1. AlH(CH3)2* → Al(CH3)2* + H* on Br-precovered Al/Sc-terminated Al3Sc(111) (8.6 Br/nm²), 1.16 nm² surface supercell: RPBE//rev-vdW-DF2 (remark: the saddle has no imaginary mode on a rigid slab; the reactant is unbound in this method, so this means little; the top lies below the separated reactants or products) activation barrier from the adsorbed reactant -0.09 eV
2. reaction RuCp2* → Ru(cyclo[CCHCHCHCH])(Cp)* + H* on Ru(10-15) precovered with 8.9 O per nm², 1.69 nm² surface supercell: optB88-vdW//rev-vdW-DF2 (remark: the same calculation in rev-vdW-DF2 missed its lab check on clean surfaces' barriers; the layer rearranges into a higher form than its reference, and a lower one may exist; an adsorbate's ring lies on the surface, and has nearly left its metal; the layer has a lower arrangement that the search missed; the search may have missed a lower arrangement of the layer) activation barrier from the adsorbed reactant 0.87 eV
3. the reaction Al(dmap)(CH3)* → Al(CH3)* + dmap* on Al-terminated NiAl(100), dmap: 1-dimethylamino-2-propoxide: RPBE//rev-vdW-DF2 (remark: the barrier may be far too high, as the path may not begin at the reactant's lowest pose; DFT didn't follow the whole path) activation barrier from the adsorbed reactant 0.59 eV
4. the reaction Ir(Me-amd)(CO)2* → Ir(CO)2* + Me-amd* on Ir(111) precovered with 15.5 Zn per nm², 1.61 nm² cell, Me-amd: N,N'-dimethylacetamidinate: RPBE//rev-vdW-DF2 (remark: DFT didn't follow the whole path; the reactant is unbound in this method, so this means little) activation barrier from the adsorbed reactant 0.42 eV